Simulation summary

Formula & Space group & Method & Result \\
\hline
Cu₇Ge₃ & C2/m & r²SCAN & resistivity times mean free path along worst axis 10.8 ×10⁻¹⁶ Ω m² \\
Mg₆PdGa & I4/mmm & r²SCAN & resistivity times mean free path along worst axis 16.1 ×10⁻¹⁶ Ω m² \\
Sr₂IrIn₂ & C2/m & r²SCAN & resistivity times mean free path along worst axis 55.3 ×10⁻¹⁶ Ω m² \\
Ag₃OF & C2/m & r²SCAN & resistivity times mean free path along worst axis 378 ×10⁻¹⁶ Ω m² \\
ZnGa6Sn & P4/mmm & r²SCAN & resistivity times mean free path along worst axis 7.20 ×10⁻¹⁶ Ω m² \\
LaMg2Ru & Cmcm & r²SCAN & resistivity times mean free path along worst axis 23.5 ×10⁻¹⁶ Ω m² \\
W₃PdB₃ & Cmcm & r²SCAN & resistivity times mean free path along worst axis 16.7 ×10⁻¹⁶ Ω m² \\
La₂CdIn₅ & I4/mmm & r²SCAN & resistivity times mean free path along worst axis 17.0 ×10⁻¹⁶ Ω m² \\
Y₂Ni₂Al & Immm & r²SCAN & resistivity times mean free path along worst axis 26.7 ×10⁻¹⁶ Ω m² \\
MgHf & P4/nmm & r²SCAN & resistivity times mean free path along worst axis 41.9 ×10⁻¹⁶ Ω m² \\
Ca₈Bi₅P & I-4 & r²SCAN+rVV10 & resistivity times mean free path along worst axis 47.6 ×10⁻¹⁶ Ω m² \\
Zr₄Fe₃Rh & Pmmm & r²SCAN & resistivity times mean free path along worst axis 13.5 ×10⁻¹⁶ Ω m²; spin polarisation of current 44 % \\